Simulation summary

compound  case  theory  remark  result
clean (111) surface of copper  reaction RuO4 → RuO3* + O* at a full inhibitor layer of butyltrihydroxysilane (bound by Si(nBu)(OH)3 → SiC4H11O3* + ½ H2; 5.4 per nm²), less one molecule per cell,, slab cell with a surface area of 1.48 nm²  rev-vdW-DF2//r2SCAN+rVV10  not checked against measurements; the inhibitors move aside, over an unknown barrier; the reference layer relaxed to a lower form  reaction energy (from the separated reactants to the adsorbed products) -0.90 eV
β-Si3N4(0001) with Si-H and NH surface densities of 6.0 and 6.0 nm⁻²  reaction N-H* + RuCp2 → N-Ru(C5H5)* + CpH (RuCp2 = bis(cyclopentadienyl)ruthenium), supercell area 1.50 nm², p_gas = 10 Pa  transition-state theory on ωB97M-V//r2SCAN+rVV10  r2SCAN+rVV10 missed its lab check on sticking probabilities; other bonds change too; with estimated vibrations  log10 of the net rate per site in s⁻¹, ignoring competing reactions (150 °C) -34.1; log10 of the net rate per site in s⁻¹, ignoring competing reactions (250 °C) -27.4; log10 of the net rate per site in s⁻¹, ignoring competing reactions (350 °C) -22.9; log10 of the net rate per site in s⁻¹, ignoring competing reactions (450 °C) -19.6